DFT results

Formula & Theory & Remark & Segregation energy relative to the same defect in bulk RuAl (negative = favourable) [eV] \\
\hline
diffusion of the interstitial N along the Σ5 (310)[001] symmetric tilt grain boundary in CsCl-type RuAl & r²SCAN & not checked against measurements & -0.65 \\